DFT (r2SCAN) predicts that the substitutional-interstitial V-C pair (V on the Cu site) in Cu (Fm-3m) (108-site supercell, 4.06 Å apart, sharing 1 host neighbour, C beside 6 Cu) has a change in the relaxation volume on pairing of 0.0 Å³, a largest displacement of a host atom of 0.14 Å, a Bader charge of V of 1.02 e, a shortest V-Cu distance of 2.53 Å, a displacement of V off the lattice site of 0.04 Å and a Bader charge of C of -0.94 e. DFT (r2SCAN) gives the interstitial H-H pair in Mo (Im-3m) (108-site supercell, 3.69 Å apart, sharing no host neighbours, each H beside 4 Mo) a change in the relaxation volume on pairing of 0.0 Å³, a largest displacement of a host atom of 0.08 Å, a Bader charge of H of -0.53 e and a shortest H-Mo distance of 1.84 Å. DFT (r2SCAN) gives a pair of substitutional In and Ni atoms on the Ag sublattice of Ag (Fm-3m) (108-site supercell, 5.03 Å apart, on lattice sites 5.03 Å apart, sharing 2 host neighbours) a change in the relaxation volume on pairing of 0.6 Å³, a largest displacement of a host atom of 0.08 Å, a Bader charge of In of 0.47 e, a shortest In-Ag distance of 2.92 Å, a displacement of In off the lattice site of 0.02 Å and a Bader charge of Ni of 0.06 e. DFT (r2SCAN) gives the Ru-O pair (Ru on Ir's site and O off-centre on a vacant Ir site) in Ir (Fm-3m) (108-site supercell, 4.56 Å apart, on lattice sites 3.85 Å apart, sharing no host neighbours, O beside 3 Ir) a change in the relaxation volume on pairing of 0.0 Å³, a largest displacement of a host atom of 0.10 Å, a Bader charge of Ru of 0.36 e, a shortest Ru-Ir distance of 2.68 Å, a displacement of Ru off the lattice site of 0.02 Å and a Bader charge of O of -0.79 e.